DFT results

r2SCAN predicts that orthorhombic ScAlB3 in Cmcm has a plasma frequency of 4.72 eV, a rms Fermi velocity of 6.31 ×10⁵ m/s, a resistivity times mean free path of 15.3 ×10⁻¹⁶ Ω m², a lowest plasma frequency of 2.81 eV, a highest plasma frequency of 5.64 eV and a resistivity times mean free path along best axis of 11.5 ×10⁻¹⁶ Ω m².
r2SCAN predicts that ZrTiCuAu in P4mm has a plasma frequency of 4.05 eV, a rms Fermi velocity of 4.34 ×10⁵ m/s, a resistivity times mean free path of 13.6 ×10⁻¹⁶ Ω m², a lowest plasma frequency of 3.64 eV, a highest plasma frequency of 4.23 eV and a resistivity times mean free path along best axis of 12.4 ×10⁻¹⁶ Ω m².